With HSE06 hybrid DFT, we obtain for B6NP5 (space group Pmm2) (+3% biaxial strain in the (001) plane) a V/N of 11 Å³/atom.

With PET-MAD-S 1.6 (machine-learned potential), we obtain for trigonal TaWN2 (space group #164) a heat of formation of -0.7 eV atom⁻¹.

With HSE06 hybrid DFT, we obtain for hexagonal UIr6Ge6 (space group #191) (remark: not the ground state) a magnetic moment per atom of 0.2 μB per atom.

With MACE-MPA-0 (machine-learned potential), we obtain for orthorhombic dichromium carbide (space group #70) (-4.5% biaxial strain in the (001) plane) a V/N of 8 Å³/atom.

With GGA-PBEsol, we obtain for trigonal CoNi4Al5 (space group #156) a lattice parameter along the a axis of 2.710 angstrom, a c-axis lattice parameter of 19.62 angstrom, a theoretical density of 5.704 g/cc, a mean nearest-neighbour distance of 2.418 angstrom, a minimum first-shell coordination distance d_min of Ni of 2.399 angstrom and a maximum distance from Ni to its first-shell neighbors of 2.710 angstrom.

Calculations on tetragonal Cs2SnBr4I2 (space group #139) with PET-MAD-S 1.6+D3(BJ) (machine-learned potential) yield a Voigt–Reuss–Hill shear modulus of 6.72 GPa, a Hill Young's modulus E_H of 17.42 GPa, an elastic tensor component C11 of 22.76 GPa, an elastic tensor component C12 of 6.49 GPa, an elastic tensor component C13 of 12.81 GPa and an elastic tensor component C33 of 19.16 GPa.

With EAM (force field), we obtain for orthorhombic NiCu5Pd3 (space group #44) a Voigt–Reuss–Hill shear modulus of 34.01 GPa, a Hill Young's modulus E_H of 94.01 GPa, a Poisson's ratio ν_H in the Hill approximation of 0.382, an aggregate compressional wave velocity V_P of 4.228 km s⁻¹, a transverse wave speed c_T in a polycrystalline solid of 1.848 km s⁻¹ and a Debye temperature from elastic constants of 265.0 K.

Calculations on rhombohedral KTlMnSnI6 (space group #146) with TASK yield a magnetic moment per atom of 0.5 μB per atom.

Calculations on orthorhombic CaCdCu4O6 (space group #25) with SevenNet-0 (machine-learned potential) yield a heat of formation of -1.1 eV atom⁻¹.

Calculations on TaFe3 (space group Fm-3m) with r2SCAN meta-GGA yield a heat of formation of 0.0 eV atom⁻¹.

With GGA-PBEsol, we obtain for orthorhombic Cu2TiSe2Te (space group #44) (-1.5% biaxial strain in the (001) plane) a V/N of 23 Å³/atom.

With EAM (force field), we obtain for hexagonal PtNi15 (space group #187) an elastic tensor component C44 of 57.48 GPa, a Poisson's ratio ν_H in the Hill approximation of 0.312, an aggregate compressional wave velocity V_P of 5.160 km s⁻¹, a transverse wave speed c_T in a polycrystalline solid of 2.695 km s⁻¹ and a Debye temperature from elastic constants of 403.1 K.